First-principles data

InGaZnO4 (space group #160), hydrogen incorporated on the gallium sublattice, 1 in 4 | vdW-DF2 | total spin moment m_s of the cell 2 μ_B | highest spin magnetic moment among all atomic sites 0.209 μ_B
MoP2 (space group #36), arsenic incorporated on the molybdenum sublattice, 8.33% As | r²SCAN | N(E) within ~0.4 eV of E_F 0.194 states/eV per atom